Computed values

Calculations on CoCuSn$_2$(10$\bar{1}$0) in P$\bar{3}$m1 (13.8 Å film) with r2SCAN yield a surface energy of 1.16 J/m2.
With PBE, we obtain for a neutral O self-interstitial in lanthanum aluminium oxide in I4/mcm (40-atom cell, from the pure elements) a defect formation energy of 2.39 eV.
Measurements on bulk GaN (2H, P63mc) find a band gap of 3.4 eV. With LDA, we obtain for wurtzite gallium mononitride(10$\bar{1}$0) (13.8 Å film) a calculated smallest direct gap of 1.650 eV.
With PET-MAD-S 1.6 (machine-learned potential), we obtain for SrCaCd$_4$Sb$_4$(010) in C2/m (9.4 Å film) a surface energy of 0.57 J/m2.
With EAM (force field), we obtain for WMo$_6$ in C2/m a bulk modulus of 277 GPa.
Calculations on TiBiRu2O6 in R3 with PBEsol yield a largest spin moment on one atom of 0.465 μB.
Calculations on Al replacing Si in beta-trisilicon tetranitride in P6$_3$/m (1 in 12) with PBE+D3(BJ) (remark: doubtful: the moment doesn't fit the electron count, so bands are partly filled on this k-mesh) yield a net spin moment of the cell of 0.737 μB and a largest spin moment on one atom of 0.069 μB.
Calculations on a neutral Mg vacancy (site 2 of 2) in Mg3Zn2O5 in R-3m (40-atom cell) with r2SCAN+D3(BJ)-ATM yield a calculated widest gap near the Fermi level of 3.140 eV and a calculated gap between filled and empty levels of 0.000 eV.
When Mg2Sn (Fm-3m) is measured, the formation enthalpy is -76.57 kJ/mol, or -0.2645 eV/atom (antifluorite, 300 K). With WC, we obtain for antifluorite dimagnesium stannide (remark: doubtful: it includes the strain energy of another functional's geometry) an energy of formation of -0.24 eV/atom.
Calculations on a two-dimensional crystal of Sb2SSeTe in R3m (2 layers) with PBE+D3(BJ) (remark: doubtful) yield an ionization energy of 4.98 eV.
With PBE, we obtain for the (101) surface of Bi2O2Se in I4/mmm (11.2 Å film) a surface energy of 0.36 J/m2.
With PBE, we obtain for Ta$_2$NbC$_3$(001) in I4/mmm (13.5 Å film) a mean distance to the nearest neighbour of 2.184 Å, a distance between the film's outermost nuclei of 11.34 Å and a shortest distance between two atoms of 2.079 Å.
With LAK, we obtain for h-scandium(III) nitride(11$\bar{2}$0) in P6$_3$/mmc (5.5 Å film) an ionization energy of 3.40 eV.
Calculations on Al$_4$GeO$_8$(001) in C2/m (22.8 Å film) with LDA yield an electron affinity of 4.74 eV.
With r2SCAN, we obtain for Ni substituting for Rh in Li4RhH4 in I4/m (1 in 4) a density of states within about 0.4 eV of the Fermi level of 0.133 states/eV per atom.
Calculations on As replacing P in indium triphosphide in R$\bar{3}$m (16.7% As) with PBEsol (remark: doubtful) yield a density of states within about 0.4 eV of the Fermi level of 0.155 states/eV per atom.
With rev-vdW-DF2, we obtain for the (10-10) surface of KSnAs in P63mc (3.6 Å film) an ionization energy of 4.34 eV.
With r2SCAN+D3(BJ), we obtain for Mg replacing Li in Nowotny–Juza lithium zinc nitride (1 in 16) (remark: doubtful: it includes the strain energy of another functional's geometry) a substitution energy of 1.56 eV.
Calculations on Cl replacing S in dilithium sulfide in Immm (under +3.6% of biaxial strain in the (110) plane, 1 in 16) with PBE+D3(BJ) yield a calculated widest gap near the Fermi level of 3.320 eV and a calculated gap between filled and empty levels of 0.000 eV.
With HSE06, we obtain for MgCdZn$_2$S$_4$(010) in Cm (5.9 Å film) an ionization energy of 6.82 eV.
With LDA, we obtain for copper indium ditelluride(110) in I$\bar{4}$2d (8.7 Å film) (remark: doubtful: it includes the strain energy of another functional's geometry) a surface energy of 0.45 J/m2.
With PBE, we obtain for columbium(110) in Im$\bar{3}$m (4.7 Å film) a density of states within about 0.2 eV of the Fermi level of 1.421 states/eV per atom.
In experiments on TiO2 (rutile, P42/mnm), the electron affinity is 3.9 eV (approximate). Calculations on titanium(IV) oxide(010) in Pnma (3.8 Å film) with LDA yield an electron affinity of 4.70 eV.
With PET-OMat-S (machine-learned potential), we obtain for CaPbTe$_2$(11$\bar{2}$0) in R$\bar{3}$m (9.0 Å film) a surface energy of 0.36 J/m2.